## Bi1 F1 S1 (No. 156)
r2SCAN+rVV10 results
ΔE_f: -1.40 eV atom⁻¹

## Al2 Cu3 Ir1 (No. 65)
r2SCAN+rVV10 results
ΔE_f: -0.30 eV atom⁻¹